Calculated properties

compound & space group & case & method & remark & result \\
\hline
TiRhSi & #62 & r2SCAN structure, axes b < a < c & r2SCAN + Boltzmann transport with a constant relaxation time & this method missed its lab check on Hall coefficients for a constant mean free path; a component's sign depends on the scattering that is assumed & ordinary low-field Hall coefficient R_H for B ∥ a at 295 K (negative for electrons) 0.458 ×10⁻¹⁰ m³/C; ordinary low-field Hall coefficient R_H for B ∥ b at 295 K (negative for electrons) 2.99 ×10⁻¹⁰ m³/C; initial slope dρ_H/dB of the ordinary Hall resistivity at 295 K for B ∥ c (negative if electron-like) 0.994 ×10⁻¹⁰ m³/C; direction-averaged initial slope dρ_H/dB of the ordinary Hall resistivity at 295 K (negative if electron-like) 1.48 ×10⁻¹⁰ m³/C \\
LuMo6Se8 Chevrel phase & - & r2SCAN structure & HSE06 + Boltzmann transport with a constant mean free path & the same calculation in r2SCAN missed its lab check; the mean Hall coefficient's sign depends on the scattering that is assumed; so anisotropic that a polycrystal's value can lie far from the mean & ordinary low-field Hall coefficient R_H for B ∥ a at 295 K (negative for electrons) 9.48 ×10⁻¹⁰ m³/C; initial slope dρ_H/dB of the ordinary Hall resistivity at 295 K for B ∥ c (negative if electron-like) -30.7 ×10⁻¹⁰ m³/C; direction-averaged initial slope dρ_H/dB of the ordinary Hall resistivity at 295 K (negative if electron-like) -3.91 ×10⁻¹⁰ m³/C \\
Y3SnC & Pm-3m & r2SCAN structure & HSE06 + Boltzmann transport with a constant mean free path & the same calculation in r2SCAN missed its lab check & ordinary low-field Hall coefficient R_H at 295 K (negative for electrons) -7.47 ×10⁻¹⁰ m³/C \\
CaIrSi3 & #107 & r2SCAN structure & PBEsol + Boltzmann transport with a constant mean free path & the same calculation in r2SCAN missed its lab check & ordinary low-field Hall coefficient R_H for B ∥ a at 295 K (negative for electrons) 2.85 ×10⁻¹⁰ m³/C; initial slope dρ_H/dB of the ordinary Hall resistivity at 295 K for B ∥ c (negative if electron-like) 0.404 ×10⁻¹⁰ m³/C; direction-averaged initial slope dρ_H/dB of the ordinary Hall resistivity at 295 K (negative if electron-like) 2.04 ×10⁻¹⁰ m³/C \\